DFT results

Q: What does ωB97X-D3(BJ) give for the gas-phase reaction HCl + SiH(NH2)3 → H2 + SiCl(NH2)3 (second reactant: a molecular model of a hydride on nitride; surface modeled: silicon nitride)?
A: The reaction entropy at 298 K and 1 bar is -25.1 J/(mol K) and the zero-point contribution to the reaction enthalpy is -8.5 kJ/mol.